Computed values

Cu2 O5 Ru1 (space group No. 1) by HSE06 → theoretical minimum vertical gap between the valence and conduction bands 1.67 eV, theoretical density 6.08 g/cm³